Computed values

r2SCAN+rVV10 gives Pt on the Rh site (Pt_Rh) in Y₂IrRh (space group P4/mmm) (substituted fraction x = 1/8) a density of states within about 0.4 eV of the Fermi level of 0.401 states/eV per atom.